Computed values

monoclinic calcium pyroniobate (C2/m); sX-LDA; calculated smallest direct gap 5.617 eV
orthorhombic PdNiAuIn (Pmmm), (001)-plane biaxial strain: -3%; HSE06; lowest zone-center optical phonon frequency (negative if imaginary) 89.90 cm^-1
tetragonal Ag2CdO4 (I4_1/a); r2SCAN; cell length a 5.874 angstrom; lattice constant c 10.03 angstrom; density ρ 7.524 g cm⁻³; average nearest-neighbor distance ⟨d_NN⟩ 2.055 angstrom
rhombohedral Cs5CuSb2 (R-3m); LDA; volume 39.8 Å³/atom
monoclinic ordered BiSI0.5Cl0.5 (Pm); PET-OMat-S+D3(BJ) (machine-learned potential); volume 30.4 Å³/atom
rhombohedral ordered In0.5Al0.5P0.25As0.75 (R3m), shear strain of +1.12% between the [1-100] and [11-20] directions; PBEsol; lowest zone-center optical phonon frequency (negative if imaginary) 41.58 cm^-1
tetragonal ordered Rb2S0.5Se0.5 (P4/mmm), (001)-plane biaxial strain: +1%; r2SCAN; lowest zone-center optical phonon frequency (negative if imaginary) 48.17 cm^-1; one-third of the trace of the high-frequency dielectric tensor 3.037; directionally averaged long-wavelength refractive index 1.743; optical anisotropy Δn (n_e − n_o) 0.000
Ca2AuGa3 (Cm), -2.4% uniaxial strain along [001], other dimensions held; r2SCAN; average nearest-neighbor distance ⟨d_NN⟩ 2.761 angstrom; min. Ga–1NN distance 2.605 angstrom; maximum first-shell bond length around gallium 3.307 angstrom
cubic Ca4Ni (Pm-3m); r2SCAN; DOS near E_F (about ±0.2 eV) 0.682 states/eV per atom; orientationally averaged unscreened plasma frequency 3.389 eV; mean ρ_0 × λ over crystal directions 21.79 10⁻¹⁶ Ω m²
tetragonal Cs4RbCuO2Te (P4/mmm); PBEsol (remark: doubtful); one-third of the trace of the high-frequency dielectric tensor 3.792; directionally averaged long-wavelength refractive index 1.947
tetragonal Sr4GeS5 (I4/mmm); PBEsol (remark: without LO-TO splitting); highest phonon wavenumber at q = 0 (without LO–TO splitting) 302 cm^-1
hexagonal YAgGe (P6_3mc); MACE-MPA-0 (machine-learned potential); volume 21.5 Å³/atom
In3AlSe6 (Cm); rVV10; lowest zone-center optical phonon frequency (negative if imaginary) -25.05 cm^-1
cubic boron phosphide; HSE06; calculated band-gap energy 1.96 eV; vs experiment: band gap 2.0 eV (zinc blende)
cubic La6LuScO2 (Fm-3m), (001)-plane biaxial strain: +1%; HISS+SOC; DOS near E_F (about ±0.2 eV) 0.663 states/eV per atom; ΔE vs. the undeformed cell 1.561 meV atom⁻¹; ⟨σ_∥⟩ (tension positive) 0.890 GPa
hexagonal LaTlSSe (P-6m2), using the YTlSSe cell parameters; r2SCAN; lowest zone-center optical phonon frequency (negative if imaginary) 40.31 cm^-1; one-third of the trace of the high-frequency dielectric tensor 7.428; directionally averaged long-wavelength refractive index 2.725; optical anisotropy Δn (n_e − n_o) 0.139
orthorhombic Cu2CdTiS2Te2 (Fmm2), at a pressure of 2 GPa; evGW0@r²SCAN; calculated smallest direct gap 1.168 eV
Hf2ZrSe4Te2 (P3m1); rVV10; DOS near E_F (about ±0.2 eV) 0.222 states/eV per atom; Voigt–Reuss–Hill shear modulus 20.05 GPa; E_VRH 49.78 GPa; C11 88.15 GPa; C12 18.65 GPa; C13 12.75 GPa
trigonal InAl5As3Bi3 (P3m1); HSE06; E_f -0.23 eV per atom
trigonal Ba3Al2 (P-3m1), using the Ba3Mg2 cell parameters; HSE06; calculated band-gap energy 0.00 eV
orthorhombic Ba3Ti2O7 (Fmm2), at a pressure of 5 GPa; PBEsol; volume 13.5 Å³/atom
tetragonal bismuth oxyselenide (I4/mmm); WC; lowest zone-center optical phonon frequency (negative if imaginary) 54.84 cm^-1
tetragonal MgYCu2 (P4/mmm); r2SCAN; density ρ 5.501 g cm⁻³; average nearest-neighbor distance ⟨d_NN⟩ 2.817 angstrom; cell length a 3.321 angstrom; lattice constant c 6.577 angstrom; mean distance between the yttrium site and the 8 closest atoms 2.980 angstrom
trigonal In4P2BiSb (P3m1); SOGGA; volume 30.1 Å³/atom
InAl3P3Sb (P3m1); LDA; calculated band-gap energy 0.31 eV
rhombohedral Sc2NaCuO4 (R-3m), (1,1) superlattice; TASK; calculated band-gap energy 2.52 eV
Ti2V3Mn (R-3m); r2SCAN (remark: without LO-TO splitting); highest phonon wavenumber at q = 0 (without LO–TO splitting) 374 cm^-1
tetragonal Ta2W2Ir (I4/mmm); PBEsol; DOS near E_F (about ±0.2 eV) 0.755 states/eV per atom; Voigt–Reuss–Hill shear modulus 86.15 GPa; E_VRH 234.9 GPa; C11 371.0 GPa; C12 281.6 GPa; C13 212.8 GPa
rhombohedral NaZnSH (R-3m); MS0; volume 16.6 Å³/atom
orthorhombic ordered Ba3Sr0.5Ca1.5Mg (Imm2); PET-OMAD-S (machine-learned potential); aggregate shear-wave velocity V_S 1.381 km/s; elastic-constant Debye temperature T_D 129.3 K
tetragonal ZrHfSn (P4/nmm); optB88-vdW; volume 22.7 Å³/atom
tetragonal ordered Mg0.5Cd0.5Se0.5S0.5 (I4_1md); r2SCAN (remark: doubtful); average electron effective mass 0.28 mₑ